When the elementary step Mo(HCl)(NH2)Cl* → Mo(NH2)Cl* + HCl* on the Mo/N termination of β-Mo2N(001) is calculated with harmonic transition-state theory on rev-vdW-DF2 (remark: this method missed its lab check on barriers; the program warned about an electronic state; only an estimate, as no saddle converged), the log10 kb (s⁻¹ per site, unit coverages) at 300 °C is 11.2. We ran harmonic transition-state theory on RPBE//rev-vdW-DF2 on Pt–acac bond cleavage in Pt(acac)2 adsorbed on Pt(111) yielding surface-bound Pt(acac) and acac fragments (acac: acetylacetonate) (remark: DFT didn't follow the whole path; the saddle is mainly another motion than the bond's breaking) and found that its log10 kb (s⁻¹ per site, unit coverages) at 300 °C is 4.9 and its base-10 logarithm of the reactive sticking coefficient at 300 °C is -16.9. We ran harmonic transition-state theory on rev-vdW-DF2 on TiF2* + H* → TiF* + HF* on the Si-terminated C49-TiSi2(021) surface (lattice parameters a < c < b) (remark: this method missed its lab check on barriers; the saddle is only one stage's, and another may be higher; DFT didn't follow the whole path) and found that its log10 kb (s⁻¹ per site, unit coverages) at 300 °C is 10.5. We ran harmonic transition-state theory on RPBE//rev-vdW-DF2 on CH3C* dissociation into CH3* and C* on the Co/Si-terminated CoSi(100) surface (remark: the surface itself rearranges) and found that its log10 kb (s⁻¹ per site, unit coverages) at 300 °C is 4.0.